According to rev-vdW-DF2, the band of the symmetric Mo-Cl stretch of Cl bonded to Mo (one mode per cell) at the reacting site before the step N-MoCl4* + NH3 → N-MoCl3(NH2)* + HCl (earlier: MoCl5 binds at N-H and loses Cl as HCl; one surface proton had also moved) on β-Si3N4(0001) with 6.0 NH2 and 6.0 NH per nm² (1.5 nm² cell) has a mean length of the stretching bonds of 2.354 Å. At the PBEsol on r2SCAN geometries level, slip by 1/2[1-10] on the (111) plane in cubic C in Fd-3m (shuffle set, free-electron concentration of 2×10²⁰ cm⁻³) (remark: not checked against measurements) shows a unstable stacking fault energy (relaxed only along the normal) of 9398 mJ/m². At the r2SCAN+rVV10 level, the reaction Si-C + HF → Si-F + H-C of one molecule with one Si-C bond in amorphous SiBCN network in which 8% of the atoms are hydrogen (simulation cell Si28B24N54C8H10) (one bond picked for low TS energy, initial length 1.98 Å, attacked Si coordination: 3 N + 1 C, leaving C coordination: 1 B + 3 Si (97°, 102°, 136° to the bond), values for the product) (remark: the glass is a bond-switching model; other bonds change too; the molecule splits at another bond first) shows a Bader charge of the attacked Si of 3.09 e, a Bader charge of the leaving C of -2.06 e, a Bader charge of the molecule's F of -0.92 e and a Bader charge of the transferred H of -0.04 e. At the ωB97M-V//ωB97X-D3(BJ) level, gaseous SiS2 (name: silicon disulfide) (remark: not checked against measurements) shows a vertical electron affinity of 0.61 eV, an adiabatic electron affinity of 1.76 eV and an anion vertical detachment energy of 2.66 eV. At the a collision-limit estimate on ωB97M-V//PBE0-D3(BJ) level, the gas-phase reaction HfBr2 → HfBr + Br (remark: not checked against measurements; spin-contaminated; spin-orbit coupling is treated only roughly) shows a log10 of an upper bound on the high-pressure rate constant in s⁻¹ (200 °C) of -32.8, a log10 of an upper bound on the high-pressure rate constant in s⁻¹ (300 °C) of -24.2 and a log10 of an upper bound on the high-pressure rate constant in s⁻¹ (400 °C) of -18.2. At the HISS level, H_i defect in amorphous In-Ga-Zn oxide, cation ratio In:Ga:Zn = 3:1:2 (168-atom supercell, sample 6) (remark: a learned potential made the glass; not checked against measurements) shows a transition level below conduction band (+1/-1, between each charge's most stable site, counting only the hydride at -1) of -0.66 eV and a transition level below conduction band (+1/-1, between each charge's most stable site) of -0.66 eV. At the DD-PBE0 level, substitutional Cl on the O site in amorphous Ga-Zn-O (Ga:Zn = 2:1) (O site, pre-defect bonds 1.84/1.88 Å to Ga and 1.96 Å to Zn, EF = EC, vs. ½Cl2 and ½O2) (remark: a learned potential made the glass; not checked against measurements; one site in one model) shows a formation energy (charge +1) of 2.90 eV. At the r2SCAN+rVV10//rev-vdW-DF2 level, the elementary step CH2CCH2* + * → CH2CCH* + H* on Ir(211) (remark: not checked against measurements) shows a reaction energy (each species adsorbed separately) of -0.69 eV. According to r2SCAN+rVV10, H2 on the bare NiAl(110) surface (associative (non-dissociative) adsorption at 1.08 nm⁻²) has a shortest bond from adsorbate H to surface Ni of 1.60 Å and a largest change in H-H bond length on adsorption of 0.128 Å. At the DFT-PBEsol level, a 3-atom Ru cluster on monolayer h-BN (unreacted with the surface) (remark: the same calculation in r2SCAN+rVV10 missed its lab check) shows an energy of the heaped or upright form less the flat-lying form of -0.77 eV. At the ωB97M-V/C-PCM//B3LYP-D4 level, the aqueous reaction Si(CH3)(OSiH3)3 + S(O)2(OH)(OOH) → Si(OCH3)(OSiH3)3 + H2SO4 (undissociated molecules at 1 mol/L in pure water, no explicit solvent) (remark: checked against only a few measurements) shows a Gibbs energy of reaction at 25 °C of -345.0 kJ/mol. At the scalar-relativistic CCSD(T) level, an isolated neutral Ne–Re atom pair (lowest electronic state found, head-on collision, vs. center-of-mass energy) (remark: not checked against measurements; lacks spin-orbit coupling, which matters here) shows a distance of closest approach (at 1 eV) of 2.206 Å, a distance of closest approach (at 3 eV) of 1.842 Å, a distance of closest approach (at 10 eV) of 1.505 Å, a distance of closest approach (at 30 eV) of 1.233 Å and a distance of closest approach (at 100 eV) of 0.950 Å. At the PBE0-D3(BJ)//ωB97X-D3(BJ) level, an intermediate of the gas-phase ligand exchange Ti(N(CH3)2)4 + SiH2Cl2 → Ti(N(CH3)2)3Cl + SiH2ClN(CH3)2 (singlet, containing both reactant and product bonds, off the reaction pathway) (remark: not checked against measurements) shows an enthalpy at 298 K relative to the separated reactants of -27.7 kJ/mol. According to RPBE//rev-vdW-DF2, MoOBr4 adsorbed on Mo/N-terminated β-Mo2N(001) (remark: the same calculation in rev-vdW-DF2 missed its lab check on binding energies) has a harmonic free energy of adsorption at 10 Pa (200 °C) of -2.93 eV, a harmonic free energy of adsorption at 10 Pa (300 °C) of -2.64 eV and a harmonic free energy of adsorption at 10 Pa (400 °C) of -2.36 eV. At the RPBE on PBEsol geometries level, Zr on Ru's site at the prismatic ⟨a⟩ edge dislocation in Ru in P63/mmc (Burgers vector 1/3⟨11-20⟩, line along [0001], glide plane (1-100), one defect per 8.5 Å of line) (remark: the same calculation in r2SCAN missed its lab check in other metals) shows a binding energy to the dislocation (positive if they attract) of 2.21 eV. At the r2SCAN-D4//ωB97X-D3(BJ) level, the reactant complex of the gas-phase protolysis MoH2Cp2 + HCl → MoH2CpCl + CpH (singlet state) (remark: not checked against measurements) shows an enthalpy at 298 K relative to the separated reactants of -36.8 kJ/mol. According to DFT-r2SCAN, an In atom (bonded to 6 O; 3.47 Å from the defect) at interstitial H (charge +1; as a hydroxyl; nearest metals Ga at 2.5 Å, Ga at 2.6 Å, Ga at 2.6 Å, In at 2.8 Å and In at 2.9 Å) in amorphous indium-gallium oxide (2:1 In:Ga) (remark: not checked against measurements; a learned potential made the glass; without the cell's charged background, about 0.2 eV higher per unit of positive charge; with the core hole its sign may differ) has an initial-state In 1s binding-energy shift (relative to its element's mean in the defect-free film) of -0.48 eV and an initial-state In 1s binding-energy shift (relative to the same atom without the defect) of -0.10 eV. At the transition-state theory on rev-vdW-DF2//r2SCAN+rVV10 level, the reaction O-[C5H15N2Si]* + MoO2Cl2 → O-MoO2Cl* + [C5H15N2Si]Cl at a full inhibitor layer of tris(dimethylamino)(methyl)silane (bound by SiMe(NMe2)3 + H* → SiC5H15N2* + C2H7N; 1.8 per nm²), less one molecule per cell, on amorphous Al2O3 with 7.2 OH per nm² (1.11 nm² cell, gas at 10 Pa) (remark: not checked against measurements; an unconfirmed saddle; one patch of a glass that a learned potential made; the slab has a lower form; with estimated vibrations) shows a log10 of the rate constant of the reaction from the adsorbed state in s⁻¹ (400 °C) of 5.0. At the RPBE + transition-state theory with r2SCAN vibrations level, hexagonal TaSi2 in P6_222 (off-stoichiometric, +0.2 at.% Si) (remark: the same calculation in r2SCAN missed its lab check on diffusion in compounds; a lower path may exist) shows a Arrhenius activation energy at 300 °C of the net-transport (not tracer) diffusivity of Si (in the basal plane) of 3.13 eV, a log10 of the net-transport (not tracer) diffusivity of Si in cm²/s at 100 °C (in the basal plane) of -42.8, a log10 of the net-transport (not tracer) diffusivity of Si in cm²/s at 300 °C (in the basal plane) of -28.1 and a log10 of the net-transport (not tracer) diffusivity of Si in cm²/s at 400 °C (in the basal plane) of -24.0. According to B2GP-PLYP-D3(BJ)//ωB97X-D3(BJ), the dissociation of CaH2 into CaH and H in the gas phase (remark: not checked against measurements) has a bond dissociation energy at 0 K of 2.40 eV. At the LAK on r2SCAN geometries level, an O atom (bonded to 1 In and 2 Ga; 3.95 Å from the defect) at an O vacancy holding two H (charge +2; as one H on metal and a hydroxyl; the missing O was bonded to 2 In and 1 Zn; nearest metals In at 2.0 Å, Zn at 2.5 Å, Zn at 2.8 Å, Zn at 3.7 Å and Ga at 4.0 Å) in low-density amorphous InGaZnO4 (4.75 g/cm³) (remark: such values missed their lab check; a learned potential made the glass; includes a lasting rearrangement of the glass) shows a quadrupole coupling C_Q of ¹⁷O of 4.94 MHz. According to r2SCAN+rVV10, Cr single atom on free-standing 1H-phase MoS2 monolayer with one Nb dopant occupying one Mo site (adsorbed state, relaxed) has a Bader charge of Cr of 0.94 e, a Hirshfeld moment of Cr of 4.30 μB, a net spin moment of 5 μB, a shortest Cr-S distance of 2.38 Å and a shortest Cr-Nb distance of 2.99 Å. According to ωB97M(2)//PBE0-D3(BJ), the gas-phase reaction GaMe2(OiPr) + HF → GaMeF(OiPr) + CH4 has a reaction enthalpy at 298 K of -107.6 kJ/mol. According to ωB97M(2)//PBE0-D3(BJ), the gas-phase reaction Y(acac)3 + H2O → Y(OH)(acac)2 + Hacac (acac: acetylacetonato) (remark: not checked against measurements) has a reaction enthalpy at 298 K of 94.1 kJ/mol. According to TASK on r2SCAN geometries, rhombohedral InGaZnO4 (R3m) with Lu substituting for 25% of the In (3.1×10²¹ dopants per cm³) (gallium and zinc occupying different crystal layers, neutral dopant superlattice, r2SCAN cell parameters of the undoped host, SOC excluded) (remark: not checked against measurements) has a dopant scattering potential for electrons (rms matrix element times cell volume, between states 1.12 Å⁻¹ apart and 2.69 eV from the band edge) of 20 eV Å³. According to scalar-relativistic r2SCAN, an isolated neutral Se–Rb atom pair (lowest-energy state found, separate α and β spatial orbitals) has a net number of unpaired spins (0.3 Å apart) of 1, a net number of unpaired spins (0.35 Å apart) of 1, a net number of unpaired spins (0.4 Å apart) of 3, a net number of unpaired spins (0.45 Å apart) of 1, a net number of unpaired spins (0.5 Å apart) of 1 and a net number of unpaired spins (0.6 Å apart) of 3. At the optB88-vdW//r2SCAN+rVV10 level, an inhibitor layer of aniline (bound by aniline → C6H6N* + ½ H2) on bare Cu(110) (1.08 nm² cell) (remark: r2SCAN+rVV10 missed its lab check on layers' densities and losses) shows a reaction energy per added molecule (from 0 to 0.9 per nm²) of -0.98 eV, a reaction energy per added molecule (from 0.9 to 1.9 per nm²) of -0.66 eV, a reaction energy per added molecule (from 1.9 to 2.8 per nm²) of -1.22 eV, a reaction energy per added molecule (from 2.8 to 3.7 per nm²) of -1.12 eV and a reaction energy per added molecule (from 3.7 to 4.6 per nm²) of -0.19 eV. According to HSE06 + Boltzmann transport with a constant relaxation time, Sc4BCl6 in Pbam (r2SCAN structure, axes c < a < b) (remark: the same calculation in r2SCAN missed its lab check on Hall coefficients for a constant mean free path; so anisotropic that a polycrystal's value can lie far from the mean) has an ordinary weak-field Hall coefficient at 295 K (negative if electron-like) (field along a) of -16.4 ×10⁻¹⁰ m³/C, an ordinary weak-field Hall coefficient at 295 K (negative if electron-like) (field along b) of -16.6 ×10⁻¹⁰ m³/C, an ordinary weak-field Hall coefficient at 295 K (negative if electron-like) (field along c) of -306 ×10⁻¹⁰ m³/C and an ordinary weak-field Hall coefficient at 295 K (negative if electron-like) (averaged over directions) of -113 ×10⁻¹⁰ m³/C. At the PBEsol (partly with r2SCAN force constants) + T-matrix and Boltzmann transport level, a Zr substitutional (Zr_Ge) in α-Ge (charge q = 0, with off-site relaxation of Zr) (remark: the same calculation in r2SCAN missed its lab check; from a small supercell, whose images affect the defect strongly; the host's gap nearly or wholly closes in this functional) shows a lattice thermal conductivity at 300 K (1e17 defects/cm³) of 49.8 W/(m K), a lattice thermal conductivity at 300 K (1e18 defects/cm³) of 48.8 W/(m K), a lattice thermal conductivity at 300 K (1e19 defects/cm³) of 42.1 W/(m K), a lattice thermal conductivity at 300 K (1e20 defects/cm³) of 24.5 W/(m K) and a lattice thermal conductivity at 300 K (1e21 defects/cm³) of 8.98 W/(m K). According to B3LYP-D4/C-PCM with no outer waters, [MoO3F(OH)]2− in water (distorted trigonal bipyramidal, singlet) has a highest harmonic wavenumber of 3755 cm-1. According to CCSD(T)//ωB97X-D3(BJ), gaseous P(tBu)Cl2 (name: (tert-butyl)dichlorophosphine) (remark: not checked against measurements) has an adiabatic ionization energy of 8.73 eV, an adiabatic electron affinity of 0.77 eV and an anion vertical detachment energy of 2.68 eV. At the DD-r2SCAN level, the vacancy–H complex (V_N–H_i) in wurtzite GaN (ground-state configuration in each charge state) (remark: not checked against measurements) shows a relaxation volume (charge 0) of 1.7 Å³, a slope of the formation energy with tensile biaxial strain in the (001) plane (charge 0) of -61 meV/%, a slope of the formation energy with tensile strain under uniaxial stress along [100] (charge 0, minimum over orientations) of -41 meV/% and a slope of the formation energy with tensile strain under uniaxial stress along [100] (charge 0, maximum over orientations) of 20 meV/%.